Simulation summary

InAsO3 (Pnma) / DFT-r2SCAN / bulk modulus B 124 GPa
Ca2Si (Fm-3m) / DFT-r2SCAN / bulk modulus B 39 GPa
GaCuNi2 (P-3m1) / DFT-r2SCAN / bulk modulus B 184 GPa
ZrPd16Au8Zn11Al12 (P-3m1) / DFT-r2SCAN / bulk modulus B 154 GPa
ZnBi4SrO12 (P21/m) / r2SCAN+rVV10 / bulk modulus B 79 GPa
CoLaGe (P4/nmm) / DFT-PBEsol / bulk modulus B 69 GPa
Nb3Zr13N16 (Pm-3m) / DFT-r2SCAN / bulk modulus B 270 GPa
Pb2Zr5B8 (P-3m1) / DFT-r2SCAN / bulk modulus B 115 GPa
Al4La14Ba2O5Te2 (I4/mmm) / r2SCAN+rVV10 / bulk modulus B 64 GPa
Pt15RuAsS15 (P1) / DFT-r2SCAN / bulk modulus B 152 GPa
Bi2Nb2Ta7 (I4/mmm) / DFT-r2SCAN / bulk modulus B 76 GPa
Na2PtCuAl4Ge2 (I4/mmm) / DFT-r2SCAN / bulk modulus B 59 GPa
paraelectric Al2BaO4 / DFT-r2SCAN / bulk modulus B 94 GPa
Al9Co3Y2 (Cmcm) / DFT-r2SCAN / bulk modulus B 120 GPa
K4Si5O12 (I-4) / DFT-r2SCAN / bulk modulus B 17 GPa
TaGeSi (P6122) / DFT-r2SCAN / bulk modulus B 179 GPa